We ran PBEsol on aluminum oxide(001) (P2_1/c) (5.0 Å slab) and found that its surface formation energy is 0.97 J/m2. In the lab, Al2O3 (phase not stated) shows a mean surface energy of 0.905 J/m² (face).

We ran r2SCAN+rVV10 on a neutral Sr self-interstitial in strontium hafnium iridium oxide Sr2HfIrO6 (C2/m) (30-atom supercell, referenced to the pure elements) (remark: doubtful: it includes the strain energy of another functional's geometry) and found that its formation energy E_f is 1.93 eV.

When V5CoPt4 (P4/mmm) is calculated with SevenNet-0 (machine-learned potential) (remark: without LO-TO splitting), the highest-frequency Γ mode without LO–TO splitting is 264 cm⁻¹.

We ran HSE06+D3 on a two-dimensional crystal of SnGeS2Se2 (Cm) (layer count 4) and found that its ⟨dNN⟩ is 2.492 Å, its geometric thickness (center to center of the outermost atoms) is 21.57 Å and its average spacing between adjacent layers is 6.201 Å.

We ran PET-OMat-S (machine-learned potential) on intermetallic TaCo2Al5 (I4/mmm) and found that its V/N is 13.9 Å^3/atom.

We ran r2SCAN on a neutral Zn vacancy in SrMg2Zn2In2 (R-3m) (49-atom cell) and found that its mean outward relaxation of the nearest neighbours around the defect is -0.077 Å and its largest displacement magnitude among host-lattice atoms is 0.089 Å.

When a neutral Sc-on-As antisite defect in strontium scandium arsenide SrScAs (P4/nmm) (48-atom supercell) is calculated with TM, the density of states N(E) averaged over approximately EF ± 0.4 eV is 1.004 states/eV per atom.

We ran HSE06 on the (100) surface plane of potassium sodium chromium oxide KNa2CrO4 (I-42m) (8.6 Å slab) and found that its theoretical electronic band gap is 1.99 eV.

We ran PBEsol on Cl at the S position (site 4 of 4) in cadmium zinc sulfide CdZn5S6 (R3) (substitution level 1/12) and found that its theoretical maximum gap around the Fermi energy is 1.715 eV and its theoretical E_LUMO − E_HOMO is 0.000 eV.

When a neutral O vacancy (3-fold site) in Li2NiCuO4 (P2/m) (32-atom cell, from the pure elements) is calculated with r2SCAN, the formation energy E_f is 2.13 eV.

We ran r2SCAN on intermetallic NbMo3Co3 (P-6m2) and found that its theoretical electronic band gap is 0.00 eV.

We ran r2SCAN on the (100) surface of In2TeS4 (I4/m) (3.6 Å film) and found that its ⟨dNN⟩ is 2.501 Å, its vertical distance between the film's topmost and bottommost nuclei is 2.337 Å and its minimum nearest-neighbour distance is 2.455 Å.

We ran r2SCAN on intermetallic Fe2Pd2NiPt5 (P1) and found that its V/N is 14.3 Å^3/atom.

We ran r2SCAN on a slab cut parallel to the (001) plane of intermetallic Co2Pt (with a thickness of about 11 Å) and found that its density of states N(E) averaged over approximately EF ± 0.2 eV is 0.835 states/eV per atom and its largest atomic spin magnetic moment is 2.127 μ_B.

We ran HSE06 on Fe at the Zn position (site 3 of 4) in magnesium zinc oxide MgZn2O3 (Amm2) (substitution level 1/8) and found that its theoretical E_LUMO − E_HOMO is 1.140 eV, its total magnetic moment per cell is 4 μ_B and its largest atomic spin magnetic moment is 3.456 μ_B.

When a neutral Nb-on-Ag antisite defect (site 2 of 3) in silver tantalum niobium sulfide Ag6TaNbS8 (P-4m2) (32-atom supercell, referenced to the pure elements) is calculated with HSE06 (remark: doubtful: it includes the strain energy of another functional's geometry), the formation energy E_f is 0.18 eV.